First-principles data

Nb12RhSn3 (No. 47)
functional: r²SCAN
root-mean-square Fermi velocity: 2.04 10⁵ m/s
plasma frequency along a: 2.34 eV
plasma frequency along b: 2.39 eV
plasma frequency along c: 1.87 eV

CaRhCu (No. 74)
functional: r²SCAN
root-mean-square Fermi velocity: 3.76 10⁵ m/s
plasma frequency along a: 3.14 eV
plasma frequency along b: 4.43 eV
plasma frequency along c: 3.53 eV

pentatungsten trisilicide (W5Si3) (No. 140)
functional: r²SCAN
root-mean-square Fermi velocity: 4.02 10⁵ m/s
plasma frequency along a: 3.73 eV
plasma frequency along b: 3.73 eV
plasma frequency along c: 3.43 eV

ZrSi2-type hafnium disilicide
functional: r²SCAN
root-mean-square Fermi velocity: 6.67 10⁵ m/s
plasma frequency along a: 4.16 eV
plasma frequency along b: 2.66 eV
plasma frequency along c: 4.67 eV

Nb3Al3C (No. 227)
functional: r²SCAN
root-mean-square Fermi velocity: 3.14 10⁵ m/s
plasma frequency along a: 2.55 eV
plasma frequency along b: 2.55 eV
plasma frequency along c: 2.55 eV

Ti2CoAl8 (No. 123)
functional: r²SCAN
root-mean-square Fermi velocity: 5.06 10⁵ m/s
plasma frequency along a: 4.69 eV
plasma frequency along b: 4.69 eV
plasma frequency along c: 2.54 eV

Ti2Ge (No. 194)
functional: r²SCAN
root-mean-square Fermi velocity: 2.13 10⁵ m/s
plasma frequency along a: 0.58 eV
plasma frequency along b: 0.58 eV
plasma frequency along c: 0.77 eV

Ti3VC4 (No. 65)
functional: r²SCAN
root-mean-square Fermi velocity: 5.37 10⁵ m/s
plasma frequency along a: 4.52 eV
plasma frequency along b: 4.94 eV
plasma frequency along c: 4.56 eV